Calculated properties

formula & space group & system & functional & average displacement of first-nearest-neighbor atoms away from the defect site [Å] & largest displacement magnitude among host-lattice atoms [Å] \\
\hline
Ga$_3$In$_5$S$_3$Se$_5$ & P1 & neutral selenium vacancy (V$_\text{Se}$) (site 4 of 5), calculated in a cell of 32 atoms & PBE+D3(BJ) & 0.168 & 0.823 \\
MgZnSiO4 & Imma & neutral Si vacancy, 28-atom cell & DFT (r2SCAN) & 0.313 & 0.349 \\
GaAlP2 & R3m & neutral Al-on-P antisite (next to 1 Al and 3 Ga), 28-atom cell & DFT (PBEsol) & 0.123 & 0.178 \\
C$_4$MoTa$_2$W & Amm2 & neutral carbon vacancy (V$_\text{C}$) (next to 1 Mo, 3 Ta and 2 W), calculated in a cell of 24 atoms & DFT (r2SCAN) & 0.037 & 0.045 \\
Co$_2$Zn$_{11}$ & I$\bar{4}$3m & neutral cobalt vacancy (V$_\text{Co}$), calculated in a cell of 26 atoms & DFT (PBEsol) & -0.009 & 0.086 \\
LiSb & P4/mmm & neutral antimony antisite on the lithium site (Sb$_\text{Li}$), calculated in a cell of 32 atoms & DFT (r2SCAN) & 0.078 & 0.092 \\
AuCu3-type In$_3$Y & Pm$\bar{3}$m & neutral yttrium vacancy (V$_\text{Y}$), calculated in a cell of 32 atoms & DFT (PBEsol) & -0.098 & 0.098 \\
GaAl3PSbAs2 & Amm2 & neutral Ga-on-Al antisite (next to 2 As and 2 P), 32-atom cell & DFT (PBE) & 0.014 & 0.016 \\
Cd$_3$SeTe$_2$ & Pm & neutral cadmium vacancy (V$_\text{Cd}$) (site 6 of 6), calculated in a cell of 24 atoms & DFT (PBEsol) & -0.188 & 0.294 \\
AgLiO$_6$Ta$_2$ & R3 & neutral oxygen vacancy (V$_\text{O}$) (4-fold site), calculated in a cell of 40 atoms & DFT (PBEsol) & -0.158 & 0.810 \\
AlAsInP & R3m & neutral aluminum vacancy (V$_\text{Al}$), calculated in a cell of 28 atoms & DFT (PBE) & -0.108 & 0.606 \\
AlGaN$_2$ & P3m1 & neutral aluminum vacancy (V$_\text{Al}$) (site 2 of 2), calculated in a cell of 32 atoms & DFT (PBEsol) & 0.205 & 0.216 \\